Relaxed structures from a DFT study of the reaction O-H* + O-Sb(NMe2)2* → (O)2Sb(NMe2)* + HNMe2 (later ligand exchange; following O-H* + Sb(NMe2)3 → O-Sb(NMe2)2* + HNMe2; the grafted Sb is bonded to one O of the surface) on amorphous SiO2 with 4.1 OH per nm²

They can include metastable forms and reference structures, such as a clean host or a free molecule. Learned potentials proposed many of the starting structures, and made any amorphous part.

A slab (C2H16NO60SbSi29), relaxed in r2SCAN+rVV10 with the first 34 atoms held:
109
Lattice="12.0481 0 0 -0.1842 12.0409 0 0 0 27.5" pbc="T T F"
H 6.495 8.504 6
H 1.397 2.37 6.221
H 5.891 4.253 6.189
H 11.44 11.547 6.235
O 0.269 11.591 6.618
O 0.771 2.226 6.933
O 8.161 3.645 7.092
H 10.633 4.226 7.212
Si 6.606 3.958 7.436
Si 6.571 8.685 7.449
Si 0.771 0.764 7.654
O 7.192 10.182 7.743
H 2.94 4.14 7.884
Si 9.444 3.98 8.027
O 5.941 2.668 8.148
O 7.549 7.546 8.092
O 5.076 8.57 8.086
O 2.237 0.405 8.21
O 6.488 5.182 8.481
O 9.145 0.083 8.704
O 11.695 0.874 8.784
O 9.067 5.368 8.81
O 3.884 10.753 8.875
O 9.703 2.679 8.951
Si 7.654 6.183 8.968
Si 7.948 10.878 9
Si 3.326 0.06 9.347
Si 10.2 1.178 9.301
Si 4.285 9.267 9.312
O 8.806 9.659 9.647
O 2.968 8.441 9.835
O 6.863 11.426 10.101
O 5.329 9.28 10.562
O 2.308 11.819 10.685
Si 3.024 4.292 9.318
O 3.034 5.889 9.427
O 4.466 1.165 9.657
Si 5.359 2.514 9.664
O 4.389 3.751 9.988
O 1.817 3.566 10.122
O 7.322 6.412 10.537
Si 2.851 7.008 10.544
O 6.511 2.611 10.807
O 10.342 1.11 10.9
O 1.389 6.748 11.201
Si 9.167 9.491 11.241
O 11.723 3.308 11.48
Si 1.291 3.297 11.631
O 4.123 7.017 11.563
O 10.613 10.049 11.647
O 9.006 3.217 11.7
O 8.987 7.968 11.715
Si 7.078 11.507 11.709
Si 10.426 2.425 11.851
Si 4.953 8.388 11.903
Si 7.598 2.448 11.997
Si 7.652 7.078 11.967
Si 1.991 0.256 12.141
O 7.949 0.873 12.054
O 8.119 10.356 12.114
O 1.911 1.894 12.202
O 0.327 11.748 12.401
O 6.393 7.977 12.49
O 1.724 4.555 12.594
Si 1.167 6.094 12.673
O 5.819 11.353 12.716
O 3.967 9.239 12.852
Si 11.377 10.621 12.955
O 7.948 6.054 13.176
O 11.71 6.06 13.27
O 2.736 11.586 13.273
O 10.661 1.952 13.356
O 7.13 2.806 13.505
O 1.932 7.189 13.612
O 0.087 9.323 13.565
Si 3.341 10.234 13.961
O 10.439 11.402 14.06
Si 1.12 8.378 14.4
Si 5.908 11.314 14.367
Si 10.322 0.914 14.538
H 2.76 2.111 14.656
Si 8.272 6.467 14.729
H 8.012 10.612 14.688
Si 11.242 6.355 14.822
O 9.788 7.052 14.773
O 6.197 0.772 14.92
O 8.743 1.057 14.868
Si 7.342 1.912 14.872
O 2.264 9.425 14.88
O 7.107 10.332 14.871
O 4.54 10.686 14.933
H 2.794 4.583 15.071
H 7.115 8.406 15.082
O 0.217 7.5 15.441
O 7.204 7.48 15.356
H 1.579 1.119 15.527
C 2.235 1.985 15.607
O 11.167 4.97 15.658
O 8.288 5.127 15.663
O 11.232 1.412 15.775
N 1.467 3.185 15.9
H 9.205 4.902 15.893
C 2.295 4.375 16.023
H 7.428 3.762 16.069
O 7.18 2.821 16.175
H 1.695 5.248 16.288
H 2.988 1.796 16.381
Sb 11.664 3.193 16.61
H 3.07 4.243 16.787
